{"formula": "hexagonal Al(CO3)F", "sg": "P-62c", "xc": "an optimally tuned hybrid (PBE-based)", "computed difference between the minimum direct gap and the fundamental gap with the optimally tuned hybrid functional [eV]": 0.32, "tuned fraction of short-range exact exchange [%]": 41.7, "⟨r²⟩ − ⟨r⟩² of the Wannier function used for tuning [Å²]": 2.06}
{"formula": "Na2Ba2B10O17(OH)2", "sg": "C2", "xc": "an optimally tuned hybrid (PBE-based, with a spin-orbit correction)", "computed difference between the minimum direct gap and the fundamental gap with the optimally tuned hybrid functional [eV]": 0.00}
{"formula": "elpasolite Cs2NaInBr6", "xc": "an optimally tuned hybrid (PBE-based, with a spin-orbit correction)", "computed difference between the minimum direct gap and the fundamental gap with the optimally tuned hybrid functional [eV]": 0.00}
{"formula": "TlGa4AsP4", "sg": "I-4", "xc": "an optimally tuned hybrid (PBE-based, with a spin-orbit correction)", "computed difference between the minimum direct gap and the fundamental gap with the optimally tuned hybrid functional [eV]": 0.00}
{"formula": "rhombohedral lithium strontium calcium oxide (Li2SrCa2O4)", "sg": "R-3m", "xc": "an optimally tuned hybrid (PBE-based, with a spin-orbit correction)", "computed difference between the minimum direct gap and the fundamental gap with the optimally tuned hybrid functional [eV]": 0.34}
{"formula": "rhombohedral sodium tantalum oxide (NaTaO3)", "sg": "R-3", "xc": "an optimally tuned hybrid (PBE-based, with a spin-orbit correction)", "computed difference between the minimum direct gap and the fundamental gap with the optimally tuned hybrid functional [eV]": 0.05}
{"formula": "trigonal CsSc(SO4)2", "sg": "P-3", "xc": "an optimally tuned hybrid (PBE-based, with a spin-orbit correction)", "computed difference between the minimum direct gap and the fundamental gap with the optimally tuned hybrid functional [eV]": 0.05}
{"formula": "LiBaAgS2", "sg": "I-4m2", "xc": "an optimally tuned hybrid (PBE-based, with a spin-orbit correction)", "computed difference between the minimum direct gap and the fundamental gap with the optimally tuned hybrid functional [eV]": 0.00}
{"formula": "monoclinic ordered Na0.5Li0.5BF4", "sg": "C2/m", "xc": "an optimally tuned hybrid (PBE-based)", "computed difference between the minimum direct gap and the fundamental gap with the optimally tuned hybrid functional [eV]": 0.02, "tuned fraction of short-range exact exchange [%]": 49.6, "⟨r²⟩ − ⟨r⟩² of the Wannier function used for tuning [Å²]": 1.16}
{"formula": "tetragonal ordered Cs0.5Rb0.5Br", "sg": "P4/mmm", "xc": "an optimally tuned hybrid (PBE-based, with a spin-orbit correction)", "computed difference between the minimum direct gap and the fundamental gap with the optimally tuned hybrid functional [eV]": 0.00}
{"formula": "orthorhombic potassium sodium bismuth fluoride (KNa2BiF6)", "sg": "Pmn21", "xc": "an optimally tuned hybrid (PBE-based, with a spin-orbit correction)", "computed difference between the minimum direct gap and the fundamental gap with the optimally tuned hybrid functional [eV]": 0.18}
{"formula": "tetragonal lithium scandium sulfide (LiScS2)", "sg": "I41/amd", "xc": "an optimally tuned hybrid (PBE-based)", "computed difference between the minimum direct gap and the fundamental gap with the optimally tuned hybrid functional [eV]": 0.00, "tuned fraction of short-range exact exchange [%]": 30.1, "⟨r²⟩ − ⟨r⟩² of the Wannier function used for tuning [Å²]": 2.12}
{"formula": "cubic ordered In0.75Ga0.25P", "sg": "P-43m", "xc": "an optimally tuned hybrid (PBE-based, with a spin-orbit correction)", "computed difference between the minimum direct gap and the fundamental gap with the optimally tuned hybrid functional [eV]": 0.00}
{"formula": "SnIBr", "sg": "Pnma", "xc": "an optimally tuned hybrid (PBE-based, with a spin-orbit correction)", "computed difference between the minimum direct gap and the fundamental gap with the optimally tuned hybrid functional [eV]": 0.04}
{"formula": "monoclinic KMgPO4", "sg": "P21/c", "xc": "an optimally tuned hybrid (PBE-based)", "computed difference between the minimum direct gap and the fundamental gap with the optimally tuned hybrid functional [eV]": 0.05, "tuned fraction of short-range exact exchange [%]": 38.7, "⟨r²⟩ − ⟨r⟩² of the Wannier function used for tuning [Å²]": 1.64}
{"formula": "tetragonal K4Ca2As2Te", "sg": "I4/mmm", "xc": "an optimally tuned hybrid (PBE-based, with a spin-orbit correction)", "computed difference between the minimum direct gap and the fundamental gap with the optimally tuned hybrid functional [eV]": 0.16}
{"formula": "CsPbBr3", "sg": "Pmmn", "xc": "an optimally tuned hybrid (PBE-based, with a spin-orbit correction)", "computed difference between the minimum direct gap and the fundamental gap with the optimally tuned hybrid functional [eV]": 0.15}
{"formula": "monoclinic CaSi2B2O8", "sg": "P21/c", "xc": "an optimally tuned hybrid (PBE-based)", "computed difference between the minimum direct gap and the fundamental gap with the optimally tuned hybrid functional [eV]": 0.00, "tuned fraction of short-range exact exchange [%]": 36.8, "⟨r²⟩ − ⟨r⟩² of the Wannier function used for tuning [Å²]": 0.80}
{"formula": "rhombohedral gallium aluminum oxide (GaAlO3)", "sg": "R-3", "xc": "an optimally tuned hybrid (PBE-based, with a spin-orbit correction)", "computed difference between the minimum direct gap and the fundamental gap with the optimally tuned hybrid functional [eV]": 0.12}
{"formula": "monoclinic Li2BeGeO4", "sg": "Pc", "xc": "an optimally tuned hybrid (PBE-based, with a spin-orbit correction)", "computed difference between the minimum direct gap and the fundamental gap with the optimally tuned hybrid functional [eV]": 0.00}
{"formula": "Ca2GeSiN4", "sg": "I-4", "xc": "an optimally tuned hybrid (PBE-based, with a spin-orbit correction)", "computed difference between the minimum direct gap and the fundamental gap with the optimally tuned hybrid functional [eV]": 0.00}
{"formula": "orthorhombic CaCO3", "sg": "P212121", "xc": "an optimally tuned hybrid (PBE-based)", "computed difference between the minimum direct gap and the fundamental gap with the optimally tuned hybrid functional [eV]": 0.00, "tuned fraction of short-range exact exchange [%]": 44.0, "⟨r²⟩ − ⟨r⟩² of the Wannier function used for tuning [Å²]": 3.23}
{"formula": "ZnBe2N2", "sg": "Amm2", "xc": "an optimally tuned hybrid (PBE-based, with a spin-orbit correction)", "computed difference between the minimum direct gap and the fundamental gap with the optimally tuned hybrid functional [eV]": 0.05}
{"formula": "orthorhombic SiO2", "sg": "Ama2", "xc": "an optimally tuned hybrid (PBE-based)", "computed difference between the minimum direct gap and the fundamental gap with the optimally tuned hybrid functional [eV]": 0.00, "tuned fraction of short-range exact exchange [%]": 40.0, "⟨r²⟩ − ⟨r⟩² of the Wannier function used for tuning [Å²]": 1.23}
{"formula": "monoclinic BaSi3P2Se4", "sg": "C2", "xc": "an optimally tuned hybrid (PBE-based, with a spin-orbit correction)", "computed difference between the minimum direct gap and the fundamental gap with the optimally tuned hybrid functional [eV]": 0.12}
{"formula": "tetragonal Ra2TeF2", "sg": "I4/mmm", "xc": "an optimally tuned hybrid (PBE-based, with a spin-orbit correction)", "computed difference between the minimum direct gap and the fundamental gap with the optimally tuned hybrid functional [eV]": 0.00}
{"formula": "orthorhombic TlBaPO4", "sg": "Pnma", "xc": "an optimally tuned hybrid (PBE-based, with a spin-orbit correction)", "computed difference between the minimum direct gap and the fundamental gap with the optimally tuned hybrid functional [eV]": 0.10}
{"formula": "cubic potassium thallium aluminum fluoride (KTl2AlF6)", "sg": "Fm-3m", "xc": "an optimally tuned hybrid (PBE-based, with a spin-orbit correction)", "computed difference between the minimum direct gap and the fundamental gap with the optimally tuned hybrid functional [eV]": 0.00}
{"formula": "orthorhombic sodium copper aluminum arsenide (Na2CuAlAs2)", "sg": "Ibam", "xc": "an optimally tuned hybrid (PBE-based, with a spin-orbit correction)", "computed difference between the minimum direct gap and the fundamental gap with the optimally tuned hybrid functional [eV]": 0.00}
{"formula": "orthorhombic barium mercury selenide (BaHgSe2)", "sg": "Amm2", "xc": "an optimally tuned hybrid (PBE-based, with a spin-orbit correction)", "computed difference between the minimum direct gap and the fundamental gap with the optimally tuned hybrid functional [eV]": 0.16}
{"formula": "monoclinic tungsten chloride (WCl6)", "sg": "Cm", "xc": "an optimally tuned hybrid (PBE-based, with a spin-orbit correction)", "computed difference between the minimum direct gap and the fundamental gap with the optimally tuned hybrid functional [eV]": 0.12}
{"formula": "orthorhombic cesium platinum arsenide (Cs2PtAs2)", "sg": "Cmcm", "xc": "an optimally tuned hybrid (PBE-based, with a spin-orbit correction)", "computed difference between the minimum direct gap and the fundamental gap with the optimally tuned hybrid functional [eV]": 0.16}